DFT results

FeTeCl7 (P1) was studied in r2SCAN+U+rVV10, where its bulk modulus B0 equals 12 GPa.
ScPdZn3 (Pm-3m) was studied in r²SCAN, where its Sc 3d projected DOS at the Fermi level (states/eV per Sc atom) equals 1.46, its Pd 4d projected DOS at the Fermi level (states/eV per Pd atom) equals 0.15 and its Zn 3d projected DOS at the Fermi level (states/eV per Zn atom) equals 0.012.
BaMgAlGe2 (I-4m2) was studied in r²SCAN, where its Im ε_inter at ħω = 3 eV equals 19 and its Im ε_inter at ħω = 5 eV equals 8.1.
Within r²SCAN, cubic Laves phase CaIr2 is found to have a shear modulus of 73.1 GPa, a modulus of elasticity of 193 GPa, a Poisson's ratio of 0.32, a density of 13.2 g cm⁻³, a bulk modulus under hydrostatic loading of 181 GPa and a universal anisotropy of 0.21.